Computed values

At the PET-MAD-S 1.6 (machine-learned potential) level, neutral He at an interstitial site in AlLa2Pd3Zn4 (No. 115) (30-atom cell, chemical potentials of the pure elements) shows a formation enthalpy of 2.12 eV. According to DFT-PBEsol, the Fe4NiPt3(110) surface (No. 123) (t_film = 7.5 Å) has a workfunction of 5.02 eV. According to r2SCAN+rVV10, Co3ScTi2 (No. 123) has a mean density of states in a window of roughly ±0.4 eV centred on EF of 0.440 states/eV per atom, a spin polarisation in the vicinity of the Fermi level of 65.28 % and a largest atomic spin magnetic moment of 1.297 μB. At the r2SCAN+SOC level, Au replacing Cu (next to 6 Al and 6 Cu) in AgAl3Cu4 (No. 156) (25% Au doping) shows a mean density of states in a window of roughly ±0.4 eV centred on EF of 0.272 states/eV per atom. At the HISS level, the LaO4V(001) surface (No. 88) (t_film = 11.9 Å) shows a computed lowest direct bandgap of 5.350 eV. According to HISS, the (100) surface of Cu3Ge (I4/mmm) (11.0 Å film) (remark: doubtful) has a mean density of states in a window of roughly ±0.2 eV centred on EF of 0.180 states/eV per atom. According to hybrid DFT (HSE06), neutral Li at an interstitial site in Cr2O8RbSc (No. 12) (periodic cell with 36 atoms) (remark: doubtful) has a computed largest energy gap near the Fermi level of 2.390 eV. At the DFT (r2SCAN) level, Se replacing S (next to 4 Cd) in ordered Cd0.5Zn0.5S (No. 25) (substitution level 1/12) shows a ΔE_sub of 0.22 eV.